Calculations on Bi3LuO6 [P31c, no. 159] with DFT-r2SCAN yield a theoretical density of 9.89 g cm⁻³, a decomposition energy (negative if stable) of 200 meV atom⁻¹ and an atomization energy per atom of 4.55 eV atom⁻¹.
With DFT-r2SCAN, we obtain for Sr3Nb3Mo4S14F3 [P-6] a theoretical density of 4.32 g cm⁻³, a decomposition energy (negative if stable) of 49 meV atom⁻¹ and an atomization energy per atom of 5.11 eV atom⁻¹.
Calculations on CuNbO3F [P-1] with r2SCAN+U yield a theoretical density of 4.95 g cm⁻³ and a decomposition energy (negative if stable) of 13 meV atom⁻¹.
With r2SCAN+rVV10, we obtain for InPtAs [F-43m, no. 216] a theoretical density of 10.52 g cm⁻³, a decomposition energy (negative if stable) of 255 meV atom⁻¹, an atomization energy per atom of 4.28 eV atom⁻¹ and a N(E_F) of 0.37 per eV per atom.
With DFT-r2SCAN, we obtain for Cs2Se2S [Pmc21, no. 26] a theoretical density of 3.81 g cm⁻³, a decomposition energy (negative if stable) of 32 meV atom⁻¹ and an atomization energy per atom of 2.84 eV atom⁻¹.
Calculations on Y2ScS3 [P63/mmc] with DFT-r2SCAN yield a theoretical density of 4.39 g cm⁻³, a decomposition energy (negative if stable) of 42 meV atom⁻¹, an atomization energy per atom of 5.70 eV atom⁻¹ and a N(E_F) of 0.52 per eV per atom.
With DFT-r2SCAN, we obtain for Sn3GeO8 [Cmmm, no. 65] a theoretical density of 6.78 g cm⁻³, a decomposition energy (negative if stable) of 30 meV atom⁻¹ and an atomization energy per atom of 4.86 eV atom⁻¹.
Calculations on La2CuScO6 [P21/c] with r2SCAN+U yield a theoretical density of 6.41 g cm⁻³ and a decomposition energy (negative if stable) of 48 meV atom⁻¹.
Calculations on CoVSi [Pnma, no. 62] with DFT-r2SCAN yield a theoretical density of 6.41 g cm⁻³, a decomposition energy (negative if stable) of -32 meV atom⁻¹ and an atomization energy per atom of 5.24 eV atom⁻¹.
With DFT-r2SCAN, we obtain for Sc3Os2IrGe2B [Amm2] a theoretical density of 10.72 g cm⁻³, a decomposition energy (negative if stable) of 2 meV atom⁻¹, an atomization energy per atom of 6.32 eV atom⁻¹ and a N(E_F) of 0.22 per eV per atom.
Calculations on Ti4GeB4N [P63/mmc, no. 194] with DFT-r2SCAN yield a theoretical density of 5.21 g cm⁻³, a decomposition energy (negative if stable) of 59 meV atom⁻¹, an atomization energy per atom of 6.36 eV atom⁻¹ and a N(E_F) of 0.35 per eV per atom.
With r2SCAN+rVV10, we obtain for Y2Bi12O26Te5Se2 [Fmm2, no. 42] a theoretical density of 8.12 g cm⁻³, a decomposition energy (negative if stable) of 12 meV atom⁻¹ and an atomization energy per atom of 4.31 eV atom⁻¹.
With DFT-r2SCAN, we obtain for Cu3Ag3SrBa2Si3Te12 [P1, no. 1] a theoretical density of 5.47 g cm⁻³, a decomposition energy (negative if stable) of 25 meV atom⁻¹ and an atomization energy per atom of 3.42 eV atom⁻¹.
With DFT-r2SCAN, we obtain for VCuK2Se2S2 [Fdd2, no. 43] a theoretical density of 3.25 g cm⁻³, a decomposition energy (negative if stable) of 19 meV atom⁻¹ and an atomization energy per atom of 3.77 eV atom⁻¹.
With DFT-r2SCAN, we obtain for Ra3SiO [Pnma] a theoretical density of 7.02 g cm⁻³, a decomposition energy (negative if stable) of 32 meV atom⁻¹ and an atomization energy per atom of 3.58 eV atom⁻¹.
With DFT-PBEsol, we obtain for CaGa2O4 (monocalcium gallate) [P212121, no. 19] a theoretical density of 5.02 g cm⁻³ and a decomposition energy (negative if stable) of 70 meV atom⁻¹.
With r2SCAN+rVV10, we obtain for CsBr2Cl5 [P-1] a theoretical density of 3.25 g cm⁻³, a decomposition energy (negative if stable) of 49 meV atom⁻¹ and an atomization energy per atom of 1.99 eV atom⁻¹.
With r2SCAN+rVV10, we obtain for Bi6PtIr7Sb3S7 [R3, no. 146] a theoretical density of 11.80 g cm⁻³, a decomposition energy (negative if stable) of 62 meV atom⁻¹ and an atomization energy per atom of 4.73 eV atom⁻¹.
Calculations on PbSe (lead monoselenide) [I41/amd, no. 141] with r2SCAN+rVV10 yield a theoretical density of 8.22 g cm⁻³, a decomposition energy (negative if stable) of 25 meV atom⁻¹ and an atomization energy per atom of 3.55 eV atom⁻¹. In the lab, PbSe (Fm-3m) shows a density of 8.3 g/cm³ and a cohesive energy of 523 kJ/mol, or 2.71 eV per atom (heats of formation).
With DFT-r2SCAN, we obtain for NaBO2 [R-3c] a theoretical density of 2.54 g cm⁻³ and an atomization energy per atom of 5.67 eV atom⁻¹. In experiments on it, the density is 2464 kg/m³ (298 K).
With DFT-r2SCAN, we obtain for Al2SiCN2 [Cmc21, no. 36] a theoretical density of 3.25 g cm⁻³ and an atomization energy per atom of 5.99 eV atom⁻¹.
With DFT-r2SCAN, we obtain for ScZr4B4C3 [P3m1] a theoretical density of 5.80 g cm⁻³, a decomposition energy (negative if stable) of 63 meV atom⁻¹, an atomization energy per atom of 7.13 eV atom⁻¹ and a N(E_F) of 0.23 per eV per atom.
Calculations on Mn3GeAs4 [I-42m, no. 121] with DFT-r2SCAN yield a theoretical density of 4.72 g cm⁻³, a decomposition energy (negative if stable) of 176 meV atom⁻¹, an atomization energy per atom of 3.30 eV atom⁻¹ and a N(E_F) of 0.25 per eV per atom.
With DFT-r2SCAN, we obtain for Cu2NiMnO4 [C2/c] a theoretical density of 5.97 g cm⁻³, a decomposition energy (negative if stable) of -19 meV atom⁻¹ and an atomization energy per atom of 4.68 eV atom⁻¹.